a collision-limit estimate on CCSD(T)//PBE0-D3(BJ) predicts that the gas-phase reaction ZrCpCl3 → ZrCl3 + Cp (remark: not checked against measurements) has a log10 of the upper limit to the high-pressure-limit rate constant (s⁻¹) at 200 °C of -25.6, a log10 of the upper limit to the high-pressure-limit rate constant (s⁻¹) at 300 °C of -17.6 and a log10 of the upper limit to the high-pressure-limit rate constant (s⁻¹) at 400 °C of -11.9. a collision-limit estimate on CCSD(T)//PBE0-D3(BJ) predicts that the gas-phase reaction ZnClBr → ZnCl + Br (remark: not checked against measurements) has a log10 of the upper limit to the high-pressure-limit rate constant (s⁻¹) at 200 °C of -25.7, a log10 of the upper limit to the high-pressure-limit rate constant (s⁻¹) at 300 °C of -18.4 and a log10 of the upper limit to the high-pressure-limit rate constant (s⁻¹) at 400 °C of -13.2. a collision-limit estimate on CCSD(T)//PBE0-D3(BJ) gives the gas-phase reaction CoCl(CO)4 → Co(CO)4 + Cl (remark: not checked against measurements; a ground state's spin is unsure; a large T1 diagnostic) a log10 of the upper limit to the high-pressure-limit rate constant (s⁻¹) at 200 °C of -10.0, a log10 of the upper limit to the high-pressure-limit rate constant (s⁻¹) at 300 °C of -5.2 and a log10 of the upper limit to the high-pressure-limit rate constant (s⁻¹) at 400 °C of -1.9. a collision-limit estimate on r2SCAN-D4//PBE0-D3(BJ) predicts that the gas-phase reaction NCl2 → NCl + Cl (remark: not checked against measurements) has a log10 of the upper limit to the high-pressure-limit rate constant (s⁻¹) at 200 °C of -5.5, a log10 of the upper limit to the high-pressure-limit rate constant (s⁻¹) at 300 °C of -1.8 and a log10 of the upper limit to the high-pressure-limit rate constant (s⁻¹) at 400 °C of 0.9. a collision-limit estimate on r2SCAN-D4//PBE0-D3(BJ) predicts that the gas-phase reaction TeHCl → TeCl + H (remark: not checked against measurements; spin-orbit coupling is treated only roughly) has a log10 of the upper limit to the high-pressure-limit rate constant (s⁻¹) at 200 °C of -11.8, a log10 of the upper limit to the high-pressure-limit rate constant (s⁻¹) at 300 °C of -7.0 and a log10 of the upper limit to the high-pressure-limit rate constant (s⁻¹) at 400 °C of -3.7. a collision-limit estimate on r2SCAN-D4//PBE0-D3(BJ) predicts that the gas-phase reaction [Ca(acac)2]2 → 2 Ca(acac)2 (acac: acetylacetonato) (remark: not checked against measurements) has a log10 of the upper limit to the high-pressure-limit rate constant (s⁻¹) at 200 °C of 0.7, a log10 of the upper limit to the high-pressure-limit rate constant (s⁻¹) at 300 °C of 4.0 and a log10 of the upper limit to the high-pressure-limit rate constant (s⁻¹) at 400 °C of 6.2. a collision-limit estimate on ωB97M-V//PBE0-D3(BJ) predicts that the gas-phase reaction TeHI → TeH + I (remark: not checked against measurements; spin-orbit coupling is treated only roughly) has a log10 of the upper limit to the high-pressure-limit rate constant (s⁻¹) at 200 °C of -0.7, a log10 of the upper limit to the high-pressure-limit rate constant (s⁻¹) at 300 °C of 2.0 and a log10 of the upper limit to the high-pressure-limit rate constant (s⁻¹) at 400 °C of 3.9. a collision-limit estimate on r2SCAN-D4//PBE0-D3(BJ) gives the gas-phase reaction Ti(iPr)(NMe2)3 → Ti(NMe2)3 + iPr (remark: not checked against measurements) a log10 of the upper limit to the high-pressure-limit rate constant (s⁻¹) at 200 °C of -4.6, a log10 of the upper limit to the high-pressure-limit rate constant (s⁻¹) at 300 °C of -0.4 and a log10 of the upper limit to the high-pressure-limit rate constant (s⁻¹) at 400 °C of 2.6. a collision-limit estimate on CCSD(T)//PBE0-D3(BJ) gives the gas-phase reaction Ag(hfac)(CO) → Ag(hfac) + CO (hfac: hexafluoroacetylacetonato) (remark: not checked against measurements) a log10 of the upper limit to the high-pressure-limit rate constant (s⁻¹) at 200 °C of 7.0, a log10 of the upper limit to the high-pressure-limit rate constant (s⁻¹) at 300 °C of 8.8 and a log10 of the upper limit to the high-pressure-limit rate constant (s⁻¹) at 400 °C of 10.1. a collision-limit estimate on ωB97M(2)//PBE0-D3(BJ) gives the gas-phase reaction TaF(OH)4 → TaF(OH)3 + OH (remark: not checked against measurements) a log10 of the upper limit to the high-pressure-limit rate constant (s⁻¹) at 200 °C of -34.1, a log10 of the upper limit to the high-pressure-limit rate constant (s⁻¹) at 300 °C of -24.7 and a log10 of the upper limit to the high-pressure-limit rate constant (s⁻¹) at 400 °C of -18.1. a collision-limit estimate on ωB97M(2)//PBE0-D3(BJ) predicts that the gas-phase reaction [La(OEt)3]2 → 2 La(OEt)3 (remark: not checked against measurements) has a log10 of the upper limit to the high-pressure-limit rate constant (s⁻¹) at 200 °C of -3.1, a log10 of the upper limit to the high-pressure-limit rate constant (s⁻¹) at 300 °C of 1.3 and a log10 of the upper limit to the high-pressure-limit rate constant (s⁻¹) at 400 °C of 4.5. a collision-limit estimate on ωB97M(2)//PBE0-D3(BJ) gives the gas-phase reaction InHMe2 → InHMe + Me (remark: not checked against measurements) a log10 of the upper limit to the high-pressure-limit rate constant (s⁻¹) at 200 °C of -12.1, a log10 of the upper limit to the high-pressure-limit rate constant (s⁻¹) at 300 °C of -6.8 and a log10 of the upper limit to the high-pressure-limit rate constant (s⁻¹) at 400 °C of -3.1. a collision-limit estimate on ωB97M-V//PBE0-D3(BJ) gives the gas-phase reaction Ir(C5Me5)(chd) → Ir(C5Me5) + chd (chd: 1,3-cyclohexadiene) (remark: not checked against measurements) a log10 of the upper limit to the high-pressure-limit rate constant (s⁻¹) at 200 °C of -28.1, a log10 of the upper limit to the high-pressure-limit rate constant (s⁻¹) at 300 °C of -19.4 and a log10 of the upper limit to the high-pressure-limit rate constant (s⁻¹) at 400 °C of -13.3. a collision-limit estimate on ωB97M(2)//PBE0-D3(BJ) predicts that the gas-phase reaction Ag(allyl) → Ag + allyl (remark: not checked against measurements) has a log10 of the upper limit to the high-pressure-limit rate constant (s⁻¹) at 200 °C of 1.7, a log10 of the upper limit to the high-pressure-limit rate constant (s⁻¹) at 300 °C of 4.1 and a log10 of the upper limit to the high-pressure-limit rate constant (s⁻¹) at 400 °C of 5.8. a collision-limit estimate on CCSD(T)//PBE0-D3(BJ) predicts that the gas-phase reaction GeF2Cl2 → GeF2Cl + Cl (remark: not checked against measurements) has a log10 of the upper limit to the high-pressure-limit rate constant (s⁻¹) at 200 °C of -25.4, a log10 of the upper limit to the high-pressure-limit rate constant (s⁻¹) at 300 °C of -17.9 and a log10 of the upper limit to the high-pressure-limit rate constant (s⁻¹) at 400 °C of -12.7. a collision-limit estimate on PBE0-D3(BJ) gives the gas-phase reaction GeCl2(OMe2) → GeCl2 + Me2O (remark: not checked against measurements) a log10 of the upper limit to the high-pressure-limit rate constant (s⁻¹) at 200 °C of 10.8, a log10 of the upper limit to the high-pressure-limit rate constant (s⁻¹) at 300 °C of 11.9 and a log10 of the upper limit to the high-pressure-limit rate constant (s⁻¹) at 400 °C of 12.7. a collision-limit estimate on ωB97M(2)//PBE0-D3(BJ) gives the gas-phase reaction SnMe3Br → SnMe2Br + Me (remark: not checked against measurements) a log10 of the upper limit to the high-pressure-limit rate constant (s⁻¹) at 200 °C of -13.8, a log10 of the upper limit to the high-pressure-limit rate constant (s⁻¹) at 300 °C of -8.1 and a log10 of the upper limit to the high-pressure-limit rate constant (s⁻¹) at 400 °C of -4.1. a collision-limit estimate on CCSD(T)//PBE0-D3(BJ) gives the gas-phase reaction Zr(nPr)(OMe)3 → Zr(OMe)3 + nPr (remark: not checked against measurements) a log10 of the upper limit to the high-pressure-limit rate constant (s⁻¹) at 200 °C of -10.7, a log10 of the upper limit to the high-pressure-limit rate constant (s⁻¹) at 300 °C of -5.2 and a log10 of the upper limit to the high-pressure-limit rate constant (s⁻¹) at 400 °C of -1.4. a collision-limit estimate on PBE0-D3(BJ) gives the gas-phase reaction Mo(OEt)5 → Mo(OEt)4 + OEt (remark: not checked against measurements) a log10 of the upper limit to the high-pressure-limit rate constant (s⁻¹) at 200 °C of -10.8, a log10 of the upper limit to the high-pressure-limit rate constant (s⁻¹) at 300 °C of -5.2 and a log10 of the upper limit to the high-pressure-limit rate constant (s⁻¹) at 400 °C of -1.3. a collision-limit estimate on r2SCAN-D4//PBE0-D3(BJ) predicts that the gas-phase reaction AlH3(NH2Me) → AlH3 + MeNH2 (remark: not checked against measurements) has a log10 of the upper limit to the high-pressure-limit rate constant (s⁻¹) at 200 °C of 2.5, a log10 of the upper limit to the high-pressure-limit rate constant (s⁻¹) at 300 °C of 5.0 and a log10 of the upper limit to the high-pressure-limit rate constant (s⁻¹) at 400 °C of 6.8. a collision-limit estimate on PBE0-D3(BJ) predicts that the gas-phase reaction TaMeF4 → TaMeF3 + F (remark: not checked against measurements) has a log10 of the upper limit to the high-pressure-limit rate constant (s⁻¹) at 200 °C of -45.8, a log10 of the upper limit to the high-pressure-limit rate constant (s⁻¹) at 300 °C of -34.7 and a log10 of the upper limit to the high-pressure-limit rate constant (s⁻¹) at 400 °C of -26.9. a collision-limit estimate on ωB97M(2)//PBE0-D3(BJ) predicts that the gas-phase reaction Rh(Me-amd)3 → Rh(Me-amd)2 + Me-amd (Me-amd: N,N'-dimethylacetamidinato) (remark: not checked against measurements) has a log10 of the upper limit to the high-pressure-limit rate constant (s⁻¹) at 200 °C of -7.6, a log10 of the upper limit to the high-pressure-limit rate constant (s⁻¹) at 300 °C of -2.6 and a log10 of the upper limit to the high-pressure-limit rate constant (s⁻¹) at 400 °C of 0.9. a collision-limit estimate on ωB97M-V//PBE0-D3(BJ) predicts that the gas-phase reaction Ti(OMe)4(NH2Me) → Ti(OMe)4 + MeNH2 (remark: not checked against measurements; at the collision or kT/h limit) has a log10 of the upper limit to the high-pressure-limit rate constant (s⁻¹) at 300 °C of 13.1. a collision-limit estimate on r2SCAN-D4//PBE0-D3(BJ) predicts that the gas-phase reaction PH2(OMe) → PH2 + OMe (remark: not checked against measurements) has a log10 of the upper limit to the high-pressure-limit rate constant (s⁻¹) at 200 °C of -14.6, a log10 of the upper limit to the high-pressure-limit rate constant (s⁻¹) at 300 °C of -8.9 and a log10 of the upper limit to the high-pressure-limit rate constant (s⁻¹) at 400 °C of -4.8.